First-principles data

the aqueous cleavage of the Si-Br bond of SiH3-Br by OH⁻, 3 further explicit waters, etchant at 1 mol/L, direct path with no adduct by r2SCAN-D4/SMD//B3LYP-D4 (remark: this method missed its lab check; no saddle was found, so a constrained structure stands in for it; in ωB97M-V/SMD it lies below a neighboring minimum, so is no barrier from that side) -> Gibbs energy of the transition state relative to the separated reactants (Si-O forms, Si-Br breaks and H transfer, 25 °C) 28.8 kJ/mol
Si-Br cleavage reaction between the OH⁻ anion and halogen-etched silicon in aqueous media (cluster model: SiH(SiH3)2-Br), direct mechanism with no adduct intermediate, 3 additional explicit waters, etchant concentration 1 mol/L by PBE0-D3(BJ)/SMD//B3LYP-D4 (remark: this method missed its lab check; no saddle was found, so a constrained structure stands in for it) -> Gibbs energy of the transition state relative to the separated reactants (Si-O forms, Si-Br breaks and H transfer, 25 °C) 38.0 kJ/mol